r2SCAN+SOC predicts that a neutral Ca vacancy (V_{Ca}) in InPdCa₂ (P4/mmm, No. 123) (32-atom supercell) has a density of states N(E) averaged over approximately EF ± 0.4 eV of 0.440 states/eV per atom.
r2SCAN+rVV10 predicts that the (100) MoZrGe surface (Pnma, No. 62) (14.0 Å thick) has a work function of 3.2 eV.